First-principles data

With RPBE//rev-vdW-DF2, we obtain for the surface reaction CH3CH2OH(ads) → CH3CHOH(ads) + H(ads) on Cp-covered Ir(111) (1.9 Cp nm⁻²) (periodic surface cell of 1.61 square nanometres) (remark: not checked against measurements; the layer has a lower arrangement that the search missed) a reaction energy (each species adsorbed separately) of 0.03 eV.

With r²SCAN, we obtain for an extra C atom in amorphous Ta75Si25 (in one cell, at the most stable site, with nearby atoms Ta 2.15, Ta 2.16, Ta 2.17, Ta 2.18, Ta 2.28, Ta 2.36 Å away) (remark: a most stable site has a host atom moved to another place, and a lower one may have been missed; a learned potential made the glass) a Bader charge of C of -1.88 e, a rough partial volume of C of 3.5 Å³ and a largest displacement of a host atom (one of Si) of 1.77 Å.

With r2SCAN+rVV10, we obtain for hexafluorobutadiene adsorbed on bare wurtzite ZnO(10-10) (coverage 0.75 per nm², intact) (remark: a bond of the surface opens) a net Bader charge on the adsorbate of -0.04 e and a vacuum level shift on adsorption of 0.48 eV.

Calculations on an O atom (bonded to 2 Ge at 1.76 Å with an angle of 125°; 4.2 Å from the defect's centre; 5.0 Å into the amorphous GeO2 from the interface) at a Ge dangling bond (backed by three O) (charge -1; 3.4 Å into the amorphous GeO2 from the interface) in a stack of GeO2 on Ge(001) with PBEsol ΔSCF on HSE06 geometries (remark: atoms' shifts narrowly missed their lab check; one small model of the interface; without the defect, a final state kept from drawing electrons into an empty level) yield a core-level O 1s binding-energy shift (relative to the same atom without the defect) of -0.41 eV, an initial-state part of the O 1s shift (relative to the same atom without the defect) of -0.38 eV and a final-state (screening) part of the O 1s shift (relative to the same atom without the defect) of -0.03 eV.

Calculations on an O atom (neighbours Ga at 1.94 Å (which has 4 O), Ga at 2.00 Å (4 O), In at 2.16 Å (6 O), In at 2.52 Å (6 O); 1.98 Å from the defect) at an O vacancy (charge 0; the missing O was bonded to 1 In and 2 Ga; nearest metals In at 1.6 Å, Ga at 1.8 Å, Ga at 2.1 Å, In at 2.9 Å and In at 3.6 Å) in amorphous In-Ga-Zn-O (In:Ga:Zn = 2:3:1) (broadening of 1 eV, energy axis shifted so the ZnO peak matches experiment) with LAK with a full core hole on r2SCAN geometries (remark: such values missed their lab check; a learned potential made the glass) yield an onset of the O K-edge absorption (where the cross-section reaches 0.25 Mb) of 531.83 eV, a centroid of the O K-edge absorption (over 528 to 548 eV) of 538.46 eV, a peak energy of the O K-edge absorption (1st of 4 peaks) of 533.6 eV, a peak energy of the O K-edge absorption (2nd of 4 peaks) of 537.0 eV, a peak energy of the O K-edge absorption (3rd of 4 peaks) of 543.1 eV and a peak energy of the O K-edge absorption (4th of 4 peaks) of 546.8 eV.

Calculations on an O atom (bonded to 3 Hf at 1.95 to 2.78 Å; 2.6 Å from the defect's centre; 7.2 Å into the amorphous HfO2 from the interface) at an O vacancy (charge +2; 5.3 Å into the amorphous HfO2 from the interface) in a stack of HfO2 layer on the (001) surface of silicon with HSE06 ΔSCF (remark: atoms' shifts narrowly missed their lab check; one small model of the interface; includes a wider rearrangement of the stack; atoms move off their sites; the defect has rebonded away from its first site; not converged with the cell's size) yield a core-level O 1s binding-energy shift (relative to the mean line inside the amorphous HfO2 without the defect) of 0.01 eV.

With transition-state theory on HSE06-D3(BJ)//r2SCAN+rVV10 with a ωB97M-V cluster correction, we obtain for the etch step (*Ge)(*GeH)2Ge(OH) + HF(g) → (*Ge)(*GeH)GeF(OH) + *GeH2 (HF breaking the Ge-Ge chain bond) on Ge(110) with a single hydrogen atom chemisorbed on each first-layer germanium atom (lateral cell size: 1.36 nm²) (remark: r2SCAN+rVV10 missed its lab check on barriers) a log10 of the rate of crossing the barrier in s⁻¹ (from the gas at 1 Torr, per free site, 25 °C) of -27.6, a log10 of the rate of crossing the barrier in s⁻¹ (from the gas at 1 Torr, per free site, 250 °C) of -14.6, a log10 of the rate of crossing the barrier in s⁻¹ (from the gas at 1 Torr, per free site, 600 °C) of -7.6, a log10 of the rate constant of crossing the barrier in s⁻¹ (from the adsorbed state, 25 °C) of -25.8, a log10 of the rate constant of crossing the barrier in s⁻¹ (from the adsorbed state, 250 °C) of -9.5 and a log10 of the rate constant of crossing the barrier in s⁻¹ (from the adsorbed state, 600 °C) of -0.8.

Calculations on dissolved Rh in TiB2 (P6/mmm) (rich limits set by the pure elements or spontaneous vacancies, ignoring other compounds) with PBEsol on r2SCAN geometries (remark: not checked against measurements; may not be converged with the cell's size; this route is in doubt) yield an equilibrium activation energy of diffusion as an interstitial, from its most stable site (Ti-rich) of 6.14 eV and an equilibrium activation energy of diffusion as an interstitial, from its most stable site (B-rich) of 9.29 eV.